Relaxed structures from a DFT study of the In vacancy at the P core of the 90° Shockley partial in InP (F-43m)

They can include metastable forms and reference structures, such as a clean host or a free molecule. Learned potentials proposed many of the starting structures, and made any amorphous part.

The defect in the dipole's cell (In287P288, charge -1), relaxed in r2SCAN:
575
Lattice="20.4103 -20.5032 0.021 22.9027 20.5032 -0.0398 0 0 16.707" pbc="T T T"
P 11.42 -10.673 0.015
P 21.127 -7.257 0.001
P 28.227 -7.324 -0.002
In 30.618 -6.536 0.015
In 8.947 -6.381 0.016
In 23.536 -6.397 0.001
P 30.534 -3.984 0
P 8.846 -3.824 0.016
In 3.96 -2.992 0.01
In 18.919 -2.977 -0.004
In 26.073 -2.96 -0.002
P 19.363 -0.443 -0.009
In 29.179 0.305 0.022
In 1.114 0.422 0.012
In 8.189 0.399 0.037
P 22.086 2.995 -0.011
In 31.96 3.697 0.036
In 17.386 3.915 -0.004
In 24.516 3.851 -0.007
P 31.923 6.293 0.03
P 24.614 6.411 -0.008
P 17.445 6.461 0.007
In 27.045 7.236 0.001
In 34.324 7.245 -0.018
In 19.837 7.299 -0.004
P 12.647 9.806 -0.009
P 27.061 9.803 -0.008
P 19.836 9.853 0.008
In 29.487 10.645 0.01
In 15.031 10.672 0.042
In 22.239 10.697 -0.008
P 29.443 13.216 -0.014
P 22.176 13.256 -0.008
In 17.35 14.111 0.032
In 24.586 14.097 -0.018
P 24.447 16.655 -0.029
In 19.615 17.523 -0.008
P 37.631 -3.821 0.082
P 3.538 -0.451 0.071
P 14.972 13.234 0.109
In 32.934 -3.502 0.2
In 14.549 0.6 0.197
P 33.777 0.348 1.435
In 12.061 0.595 1.463
P 12.746 -3.725 1.928
P 35.945 -0.232 1.876
In 12.664 -6.305 2.029
P 30.365 -0.601 2.029
In 25.398 0.42 2.005
P 33.386 2.553 1.975
P 11.435 3.041 2.014
In 35.694 3.774 2.019
In 6.767 3.892 2.033
In 13.795 3.949 2.047
In 9.078 7.285 2.031
P 17.642 -17.484 2.094
In 20.054 -16.644 2.099
P 19.926 -14.089 2.093
P 27.095 -14.063 2.066
In 15.066 -13.241 2.094
In 22.331 -13.243 2.092
P 15.047 -10.668 2.088
P 22.282 -10.688 2.088
P 29.457 -10.675 2.077
In 31.865 -9.869 2.093
In 10.214 -9.788 2.114
In 17.471 -9.81 2.093
In 24.679 -9.831 2.091
P 24.696 -7.281 2.089
P 31.834 -7.325 2.101
P 10.227 -7.196 2.1
P 17.511 -7.246 2.098
In 19.937 -6.396 2.092
In 27.094 -6.44 2.097
P 27.169 -3.898 2.079
P 5.219 -3.835 2.109
P 20.084 -3.836 2.096
In 22.509 -2.963 2.082
In 29.522 -2.961 2.122
In 7.641 -2.926 2.142
In 15.272 -2.925 2.058
In 36.356 -2.848 2.087
P 15.909 -0.439 2.117
P 22.943 -0.426 2.062
In 4.789 0.423 2.136
In 18.282 0.434 2.108
In 40.858 0.47 2.065
P 4.404 2.971 2.073
P 18.516 2.993 2.083
P 25.747 2.972 2.057
In 28.231 3.77 2.052
In 20.913 3.86 2.083
P 28.273 6.347 2.074
P 35.555 6.348 2.053
P 21.01 6.421 2.084
P 13.847 6.485 2.082
In 30.727 7.148 2.14
In 16.246 7.289 2.093
In 23.418 7.274 2.081
P 16.238 9.84 2.116
P 23.439 9.837 2.081
P 30.723 9.752 2.09
In 18.627 10.696 2.094
In 25.855 10.68 2.079
P 25.81 13.245 2.073
P 18.565 13.254 2.099
In 20.96 14.103 2.08
In 28.23 14.104 2.076
P 20.818 16.659 2.074
In 23.213 17.512 2.058
P 22.846 20.06 2.058
In 34.186 -6.393 2.225
P 7.241 -0.385 2.255
P 34.035 -3.783 2.4
P 12.322 -0.423 3.853
In 28.959 0.287 3.937
P 13.851 -7.194 4.149
P 37.613 -3.796 4.137
In 11.638 -2.889 4.087
P 26.496 -0.467 4.114
P 39.595 -0.4 4.099
In 37.144 0.516 4.083
P 29.423 2.831 4.134
P 14.932 2.978 4.118
P 7.886 3.1 4.143
In 24.538 3.84 4.143
In 10.276 3.939 4.113
In 39.335 3.876 4.149
P 10.267 6.482 4.121
In 34.297 7.178 4.147
P 24.428 16.642 4.148
P 21.241 -17.52 4.188
In 23.64 -16.665 4.187
P 16.305 -14.073 4.182
P 23.517 -14.111 4.18
In 25.911 -13.256 4.173
In 18.721 -13.23 4.181
P 11.419 -10.723 4.185
P 18.683 -10.673 4.177
P 25.856 -10.705 4.175
In 28.252 -9.873 4.17
In 13.825 -9.783 4.169
In 21.094 -9.825 4.177
P 21.128 -7.268 4.176
P 28.241 -7.336 4.18
In 30.644 -6.553 4.202
In 16.299 -6.365 4.183
In 23.531 -6.404 4.175
In 9.025 -6.255 4.19
P 30.583 -4.048 4.169
P 23.659 -3.851 4.17
P 16.42 -3.801 4.19
P 9.06 -3.646 4.199
In 3.933 -3.003 4.187
In 18.887 -2.959 4.179
In 26.063 -2.99 4.162
In 39.997 -2.949 4.157
P 3.542 -0.457 4.179
P 19.362 -0.427 4.236
In 1.141 0.431 4.163
In 14.719 0.404 4.192
In 21.797 0.438 4.18
P 22.106 2.992 4.163
P 36.905 3.05 4.164
In 31.996 3.316 4.193
In 17.319 3.845 4.161
P 31.956 6.071 4.15
P 17.41 6.408 4.177
P 24.63 6.408 4.158
In 27.06 7.244 4.151
In 12.661 7.302 4.167
In 19.807 7.267 4.169
P 12.641 9.844 4.174
P 19.821 9.827 4.174
P 27.089 9.82 4.158
In 15.034 10.68 4.195
In 22.222 10.681 4.168
In 29.519 10.685 4.162
P 14.991 13.234 4.242
P 22.164 13.24 4.166
P 29.511 13.276 4.154
In 17.357 14.14 4.163
In 24.571 14.085 4.157
In 8.363 0.58 4.385
In 32.769 -2.882 4.535
P 32.109 -0.464 5.184
In 10.85 0.585 5.653
P 30.08 -0.664 6.041
P 36.116 -0.466 6.181
In 25.4 0.436 6.22
In 40.841 0.444 6.185
P 11.443 3.035 6.175
P 25.734 2.983 6.234
In 20.904 3.848 6.243
In 28.203 3.787 6.195
In 13.832 3.864 6.221
P 13.842 6.423 6.235
P 28.27 6.356 6.23
In 30.735 7.12 6.2
In 9.074 7.275 6.222
In 23.416 7.262 6.243
P 30.726 9.733 6.228
In 25.851 10.664 6.242
P 18.557 13.249 6.241
P 25.799 13.227 6.241
In 20.952 14.106 6.247
In 28.218 14.081 6.233
P 20.8 16.665 6.222
In 23.2 17.518 6.23
P 22.863 20.072 6.212
P 17.626 -17.505 6.28
In 20.04 -16.657 6.278
P 19.917 -14.1 6.273
P 27.091 -14.072 6.275
In 22.323 -13.252 6.27
In 15.079 -13.217 6.268
P 15.054 -10.651 6.256
P 22.277 -10.695 6.268
P 29.452 -10.682 6.261
In 31.852 -9.865 6.29
In 10.214 -9.8 6.264
In 17.478 -9.809 6.264
In 24.675 -9.836 6.26
P 17.521 -7.25 6.257
P 24.69 -7.286 6.265
P 31.837 -7.329 6.3
P 10.225 -7.206 6.272
In 27.09 -6.461 6.268
In 19.944 -6.398 6.263
In 12.661 -6.31 6.26
P 5.196 -3.865 6.264
P 27.142 -3.919 6.27
P 20.091 -3.842 6.257
P 12.732 -3.724 6.268
In 29.533 -3.147 6.27
In 22.515 -2.97 6.259
In 36.477 -3.005 6.273
In 7.606 -2.934 6.263
In 15.237 -2.91 6.299
P 6.993 -0.443 6.317
P 22.971 -0.437 6.258
In 4.625 0.414 6.304
In 18.122 0.441 6.307
P 4.392 2.974 6.261
P 18.494 2.989 6.252
In 6.766 3.881 6.259
In 35.662 3.851 6.285
P 21.005 6.413 6.254
P 35.568 6.409 6.251
In 16.229 7.279 6.26
P 16.227 9.836 6.278
P 23.433 9.825 6.251
In 18.62 10.691 6.252
In 34.207 -6.457 6.361
P 34.143 -3.92 6.423
P 15.66 -0.373 6.416
P 33.286 2.871 6.422
In 33.778 0.362 6.881
P 10.577 -0.441 8.029
In 29.107 0.396 8.216
In 37.345 0.407 8.217
In 25.903 -13.206 8.348
In 13.838 -9.802 8.35
In 28.278 -9.823 8.347
P 13.886 -7.231 8.326
In 16.325 -6.392 8.349
P 16.473 -3.838 8.345
In 18.916 -2.975 8.349
In 11.261 -2.912 8.258
P 19.369 -0.442 8.342
P 26.616 -0.442 8.285
P 39.741 -0.445 8.306
In 21.78 0.447 8.321
P 29.405 2.943 8.308
P 7.944 2.973 8.323
P 22.091 2.998 8.335
P 15.013 3.113 8.332
In 10.303 3.889 8.274
In 17.387 3.919 8.343
In 24.523 3.851 8.318
In 39.304 3.858 8.336
P 10.262 6.437 8.301
P 24.619 6.41 8.333
P 17.443 6.466 8.347
In 27.053 7.23 8.321
In 34.314 7.241 8.338
In 12.662 7.252 8.324
In 19.836 7.304 8.342
P 12.647 9.793 8.337
P 27.063 9.797 8.331
P 19.829 9.86 8.346
In 29.493 10.627 8.316
In 22.234 10.697 8.339
P 29.444 13.202 8.321
P 22.167 13.256 8.337
In 17.373 14.05 8.349
In 24.58 14.094 8.33
P 24.438 16.652 8.318
In 19.616 17.502 8.331
P 21.234 -17.526 8.366
In 23.629 -16.664 8.366
P 16.29 -14.086 8.361
P 23.521 -14.104 8.359
In 18.709 -13.236 8.361
P 11.416 -10.676 8.369
P 18.675 -10.674 8.357
P 25.874 -10.658 8.35
In 21.089 -9.822 8.355
P 21.126 -7.262 8.356
P 28.296 -7.272 8.356
In 8.945 -6.384 8.359
In 23.535 -6.398 8.354
In 30.696 -6.434 8.381
P 30.779 -3.879 8.371
P 37.664 -3.909 8.352
P 8.844 -3.827 8.365
P 23.669 -3.839 8.355
In 3.953 -2.996 8.361
In 26.077 -2.965 8.35
P 3.536 -0.455 8.428
In 1.113 0.42 8.376
In 8.188 0.396 8.389
P 36.897 2.946 8.356
In 31.883 3.74 8.412
P 31.901 6.323 8.361
In 15.032 10.655 8.376
P 14.984 13.204 8.425
In 14.55 0.6 8.547
In 33.183 -3.073 8.625
P 33.945 -0.625 9.33
In 12.062 0.592 9.813
P 36.015 -0.622 10.168
P 12.746 -3.718 10.28
P 17.641 -17.507 10.449
P 19.922 -14.096 10.445
P 27.091 -14.069 10.42
In 15.034 -13.266 10.449
In 22.327 -13.243 10.444
P 15.035 -10.686 10.444
P 22.286 -10.685 10.44
P 29.448 -10.688 10.431
In 31.858 -9.906 10.441
In 17.461 -9.822 10.446
In 24.685 -9.822 10.44
P 31.838 -7.371 10.45
P 24.712 -7.268 10.439
P 10.227 -7.18 10.45
In 19.931 -6.4 10.444
In 27.113 -6.422 10.436
In 12.666 -6.297 10.38
P 27.213 -3.867 10.431
P 20.076 -3.839 10.45
In 22.498 -2.961 10.432
In 29.612 -3.041 10.44
In 15.272 -2.92 10.41
P 30.056 -0.507 10.396
P 22.932 -0.423 10.418
In 25.376 0.442 10.355
In 40.832 0.444 10.424
P 4.407 2.966 10.425
P 11.436 3.037 10.365
P 18.519 3 10.432
P 25.718 2.988 10.412
In 35.545 3.714 10.429
In 28.18 3.806 10.414
In 6.768 3.888 10.385
In 13.797 3.943 10.398
In 20.918 3.867 10.431
P 35.516 6.315 10.416
P 21.011 6.429 10.434
P 28.254 6.376 10.423
P 13.848 6.477 10.431
In 30.687 7.224 10.446
In 9.072 7.274 10.382
In 16.25 7.277 10.441
In 23.423 7.274 10.427
P 23.437 9.837 10.43
P 30.712 9.805 10.43
In 18.63 10.682 10.447
In 25.858 10.674 10.424
P 25.807 13.24 10.421
In 20.958 14.092 10.434
In 28.23 14.093 10.417
P 20.815 16.648 10.425
In 23.209 17.504 10.411
P 22.831 20.052 10.416
In 20.049 -16.651 10.453
In 10.215 -9.766 10.457
P 17.507 -7.255 10.451
P 5.216 -3.843 10.457
In 36.502 -3.137 10.476
In 7.638 -2.93 10.492
P 15.912 -0.435 10.467
In 4.789 0.418 10.49
In 18.285 0.44 10.456
P 16.24 9.824 10.458
P 18.566 13.235 10.453
In 34.211 -6.528 10.572
P 7.241 -0.389 10.608
P 33.042 2.864 10.568
P 34.15 -3.997 10.761
In 32.359 0.401 11.072
P 12.325 -0.42 12.206
In 11.639 -2.885 12.44
In 28.84 0.404 12.431
In 37.045 0.424 12.426
P 21.251 -17.526 12.532
In 23.647 -16.666 12.536
P 16.287 -14.102 12.529
P 23.517 -14.111 12.531
In 25.91 -13.256 12.525
In 18.706 -13.246 12.531
P 11.421 -10.673 12.538
P 18.677 -10.686 12.528
P 25.854 -10.704 12.526
In 28.25 -9.877 12.522
In 13.834 -9.763 12.52
In 21.089 -9.83 12.527
P 21.127 -7.271 12.525
P 28.239 -7.336 12.527
P 13.855 -7.179 12.501
In 30.651 -6.599 12.539
In 16.303 -6.358 12.534
In 23.53 -6.401 12.521
In 9.026 -6.247 12.544
P 30.629 -4.078 12.508
P 16.419 -3.795 12.543
P 23.658 -3.846 12.515
In 3.933 -3.011 12.538
In 18.885 -2.954 12.531
In 26.061 -2.984 12.505
P 3.541 -0.464 12.531
P 26.441 -0.442 12.491
P 39.542 -0.431 12.452
In 1.138 0.423 12.514
In 14.721 0.406 12.544
In 21.788 0.446 12.536
P 29.366 2.932 12.529
P 14.935 2.98 12.473
P 22.099 2.999 12.519
P 36.868 2.974 12.492
P 7.886 3.093 12.495
In 17.323 3.847 12.515
In 39.303 3.84 12.483
In 10.275 3.929 12.464
In 24.528 3.851 12.512
P 17.411 6.41 12.533
P 24.628 6.416 12.516
P 10.264 6.471 12.471
In 34.315 7.245 12.5
In 12.66 7.281 12.52
In 19.809 7.269 12.527
In 27.057 7.254 12.52
P 12.643 9.818 12.525
P 19.817 9.831 12.54
P 27.086 9.828 12.515
In 22.223 10.678 12.523
In 29.51 10.704 12.52
P 22.161 13.238 12.524
P 29.509 13.291 12.508
In 24.572 14.08 12.511
P 24.425 16.637 12.503
In 19.616 17.534 12.508
P 37.673 -3.885 12.596
P 9.06 -3.64 12.551
P 19.356 -0.422 12.589
In 31.847 3.782 12.622
P 31.887 6.356 12.566
In 15.048 10.614 12.561
P 15.02 13.152 12.608
In 17.382 14.064 12.558
In 8.365 0.574 12.738
In 32.892 -3.08 12.819
P 32.257 -0.618 13.587
In 10.852 0.583 14.008
P 30.162 -0.638 14.361
In 29.52 -3.122 14.538
In 40.824 0.437 14.524
P 11.443 3.034 14.53
P 17.641 -17.51 14.601
In 20.051 -16.659 14.615
P 19.917 -14.101 14.62
P 27.088 -14.078 14.626
In 22.323 -13.252 14.619
In 15.088 -13.209 14.615
P 22.275 -10.694 14.619
P 29.447 -10.694 14.611
P 15.058 -10.644 14.604
In 31.851 -9.893 14.636
In 10.218 -9.775 14.63
In 17.483 -9.805 14.614
In 24.673 -9.834 14.61
P 24.685 -7.282 14.613
P 10.227 -7.187 14.629
P 17.523 -7.247 14.607
In 27.084 -6.453 14.608
In 19.946 -6.396 14.613
In 12.665 -6.3 14.615
P 5.198 -3.864 14.619
P 27.136 -3.904 14.606
P 20.09 -3.841 14.606
P 12.733 -3.716 14.622
In 22.513 -2.969 14.61
In 7.608 -2.934 14.619
P 36.07 -0.466 14.602
P 22.952 -0.434 14.616
In 25.369 0.45 14.617
P 4.392 2.971 14.613
P 18.492 2.991 14.609
P 25.716 2.994 14.611
In 20.902 3.85 14.604
In 28.178 3.803 14.63
In 6.766 3.875 14.61
In 13.832 3.862 14.577
In 35.655 3.878 14.592
P 13.843 6.421 14.595
P 21.005 6.414 14.612
P 28.254 6.376 14.618
P 35.572 6.432 14.588
In 9.072 7.264 14.571
In 16.233 7.267 14.628
In 23.416 7.263 14.606
P 23.435 9.826 14.61
P 30.711 9.806 14.619
In 18.623 10.686 14.633
In 25.853 10.666 14.605
P 25.8 13.229 14.598
In 20.958 14.103 14.613
In 28.219 14.082 14.594
P 20.811 16.663 14.603
In 23.21 17.516 14.592
P 22.852 20.068 14.559
P 31.829 -7.355 14.65
In 34.222 -6.547 14.703
In 36.499 -2.995 14.678
In 15.239 -2.906 14.654
P 6.995 -0.444 14.672
In 4.626 0.411 14.653
In 18.119 0.444 14.663
P 33.254 2.949 14.67
In 30.686 7.224 14.659
P 16.233 9.822 14.662
P 18.563 13.246 14.658
P 34.176 -3.986 14.794
P 15.658 -0.369 14.771
In 33.806 0.526 15.384
P 10.578 -0.439 16.385
In 11.263 -2.91 16.615
P 26.638 -0.448 16.627
In 37.373 0.483 16.581
P 36.965 3.018 16.627
In 10.303 3.893 16.629
P 21.229 -17.526 16.714
In 23.625 -16.67 16.717
P 16.313 -14.057 16.707
P 23.513 -14.112 16.71
In 18.729 -13.218 16.711
In 25.895 -13.223 16.7
P 18.683 -10.66 16.709
P 25.851 -10.679 16.702
In 28.254 -9.867 16.698
In 13.843 -9.798 16.7
In 21.096 -9.815 16.708
P 13.888 -7.228 16.678
In 16.327 -6.39 16.701
P 16.475 -3.836 16.697
P 23.668 -3.84 16.7
P 39.746 -0.427 16.664
In 21.771 0.445 16.686
P 29.462 2.887 16.67
P 7.944 2.976 16.678
P 15.012 3.113 16.69
In 39.365 3.894 16.655
P 10.264 6.442 16.655
In 12.663 7.26 16.681
